Calculated properties

When AlNaS₆Si₂ [Cc, no. 9] is calculated with r2SCAN, the crystallographic density D_x is 2.13 g/cm3, the formation energy with respect to competing phases is 8 meV per atom and the cohesive energy is 4.20 eV atom⁻¹. When KO₂Y [R-3m, no. 166] is calculated with r2SCAN, the crystallographic density D_x is 4.15 g/cm3, the formation energy with respect to competing phases is -141 meV per atom and the cohesive energy is 5.68 eV atom⁻¹. We ran PBEsol on LiCaFeAs2 [P21/c] and found that its crystallographic density D_x is 4.34 g/cm3 and its density of states at the Fermi level is 0.06 per eV per atom. When Ge₂Na₂O₇Si₂ [P-3, no. 147] is calculated with r2SCAN+rVV10, the crystallographic density D_x is 3.56 g/cm3 and the cohesive energy is 5.44 eV atom⁻¹. We ran r2SCAN on LiTlO2 [R-3m] and found that its crystallographic density D_x is 8.49 g/cm3 and its cohesive energy is 3.57 eV atom⁻¹. We ran PBEsol on In₂IrLa₆ [P-62m, no. 189] and found that its crystallographic density D_x is 7.78 g/cm3 and its density of states at the Fermi level is 1.21 per eV per atom. When BaCa [Pm-3m, no. 221] is calculated with r2SCAN, the crystallographic density D_x is 2.69 g/cm3, the cohesive energy is 2.01 eV atom⁻¹ and the density of states at the Fermi level is 1.74 per eV per atom. We ran r2SCAN on Ga₃Yb [P6₃/mmc, no. 194] and found that its crystallographic density D_x is 8.38 g/cm3, its formation energy with respect to competing phases is 30 meV per atom, its cohesive energy is 3.12 eV atom⁻¹ and its density of states at the Fermi level is 0.72 per eV per atom. We ran r2SCAN+rVV10 on ClInSb₂Se₄ [C2/m, no. 12] and found that its crystallographic density D_x is 5.66 g/cm3, its formation energy with respect to competing phases is 35 meV per atom and its cohesive energy is 3.08 eV atom⁻¹. We ran r2SCAN on CsHS [P4/nmm] and found that its crystallographic density D_x is 3.43 g/cm3, its formation energy with respect to competing phases is 18 meV per atom and its cohesive energy is 2.91 eV atom⁻¹. We ran r2SCAN on Na₃O₉ReTi₂ [P2₁/c, no. 14] (no spin) and found that its crystallographic density D_x is 5.02 g/cm3 and its cohesive energy is 5.56 eV atom⁻¹. When AuI₄KO₁₂ [C2, no. 5] is calculated with r2SCAN, the crystallographic density D_x is 5.31 g/cm3, the formation energy with respect to competing phases is -6 meV per atom and the cohesive energy is 2.87 eV atom⁻¹. We ran r2SCAN on AlGdRu [Cmcm, no. 63] and found that its crystallographic density D_x is 8.49 g/cm3, its formation energy with respect to competing phases is 35 meV per atom, its cohesive energy is 5.16 eV atom⁻¹ and its density of states at the Fermi level is 0.64 per eV per atom. When MnRu₂Sb [Fm-3m, no. 225] is calculated with r2SCAN, the crystallographic density D_x is 10.51 g/cm3, the formation energy with respect to competing phases is -72 meV per atom, the cohesive energy is 4.83 eV atom⁻¹ and the density of states at the Fermi level is 0.41 per eV per atom. When BaCu₄Se₃ [Cmcm, no. 63] is calculated with PBEsol, the crystallographic density D_x is 6.78 g/cm3. When CaTc4P2 [Cmmm] is calculated with r2SCAN, the crystallographic density D_x is 7.43 g/cm3, the formation energy with respect to competing phases is -45 meV per atom, the cohesive energy is 5.50 eV atom⁻¹ and the density of states at the Fermi level is 0.53 per eV per atom.